1. amorphous Co50Ti50, melt-quenched, begun with parallel moments, atoms at rest: r2SCAN + Kubo-Greenwood on PBEsol geometries (remark: the same calculation in PBEsol missed its lab check on glasses; some moments ended antiparallel, which may not be the lowest order; this functional tends to overestimate metals' moments; a learned potential made the glass) residual resistivity of the spin channel parallel to the starting moments 390 uOhm cm, ρ<sub>0</sub>↓ with ↓ antiparallel to the starting moments 420 uOhm cm
2. Si<sub>2</sub>V (P6<sub>2</sub>22), randomly located silicon vacancy defects (V_Si), 3.2 per 100 lattice sites, i.e. 5% of the Si sublattice, ferromagnetic initialization, static lattice, directionally averaged: PBEsol + Kubo-Greenwood (remark: the host has few or slow carriers, so it may be off severalfold) spin-up residual resistivity (spin parallel to the initial moments) 250 uOhm cm, spin-resolved residual resistivity for spin opposite to the starting magnetization 250 uOhm cm
3. AlNi<sub>3</sub> (Pm-3m), randomly distributed Al_Ni substitutional defects, 12.0 per 100 lattice sites, i.e. 16% of the Ni sublattice, ferromagnetic initialization, static lattice, directionally averaged: PBEsol + Kubo-Greenwood (remark: spin-orbit coupling, which is left out, would probably raise it; any ferromagnetism of this host is weak, and may not be real) spin-up residual resistivity (spin parallel to the initial moments) 290 uOhm cm, spin-resolved residual resistivity for spin opposite to the starting magnetization 290 uOhm cm
4. CoSi (P2<sub>1</sub>3), C atoms dispersed at random in the lattice interstices, concentration of 6.2 per 100 lattice sites, magnetic moments initialized parallel, no lattice vibrations, isotropic average: r2SCAN + Kubo-Greenwood on PBEsol geometries (remark: not checked against measurements; unreliable and perhaps mostly an artifact, as the method gives even the perfect crystal a sizable resistivity; the host has few or slow carriers, so it may be off severalfold; the interstitials may not be on their most stable site; another site could change it twofold or more; a cell changed shape, which a film might not allow; not fully relaxed; this functional tends to overestimate metals' moments) spin-up residual resistivity (spin parallel to the initial moments) 760 uOhm cm, spin-resolved residual resistivity for spin opposite to the starting magnetization 860 uOhm cm
5. Ni<sub>5</sub>Al<sub>3</sub> in the amorphous state, melt-quenched, collinear FM starting moments, without lattice vibrations: PBEsol + Kubo-Greenwood (remark: this method missed its lab check on glasses; a learned potential made the glass) residual resistivity of the spin channel parallel to the starting moments 170 uOhm cm, ρ<sub>0</sub>↓ with ↓ antiparallel to the starting moments 170 uOhm cm
6. MoSi2 (I4/mmm), randomly placed Mo atoms on Si sites, 5.8 per 100 lattice sites, or 9% of the Si sites, begun with parallel moments, atoms at rest, averaged over directions: r2SCAN + Kubo-Greenwood on PBEsol geometries (remark: the true value may be far higher, owing to localization; the host has few or slow carriers, so it may be off severalfold; run without spin, though such a defect may be magnetic; this functional tends to overestimate metals' moments; relaxed without spin) spin-up residual resistivity (spin parallel to the initial moments) 870 uOhm cm, spin-resolved residual resistivity for spin opposite to the starting magnetization 870 uOhm cm
7. SiV<sub>3</sub> (Pm-3n), randomly located silicon vacancy defects (V_Si), 6.2 per 100 lattice sites, i.e. 25% of the Si sublattice, ferromagnetic initialization, static lattice, directionally averaged: LDA + Kubo-Greenwood on PBEsol geometries (remark: may be somewhat high, as the method gives the perfect crystal a resistivity too; many defects may have changed form on relaxing) spin-up residual resistivity (spin parallel to the initial moments) 190 uOhm cm, spin-resolved residual resistivity for spin opposite to the starting magnetization 190 uOhm cm
8. amorphous Co35Ta65, melt-quenched, begun with parallel moments, atoms at rest: r2SCAN + Kubo-Greenwood on PBEsol geometries (remark: the same calculation in PBEsol missed its lab check on glasses; this functional tends to overestimate metals' moments; a learned potential made the glass) residual resistivity of the spin channel parallel to the starting moments 290 uOhm cm, ρ<sub>0</sub>↓ with ↓ antiparallel to the starting moments 310 uOhm cm
9. NiAl (Pm-3m), randomly placed Nb atoms on Al sites, 6.1 per 100 lattice sites, or 12% of the Al sites, begun with parallel moments, atoms at rest, averaged over directions: LDA + Kubo-Greenwood on PBEsol geometries spin-up residual resistivity (spin parallel to the initial moments) 150 uOhm cm, spin-resolved residual resistivity for spin opposite to the starting magnetization 150 uOhm cm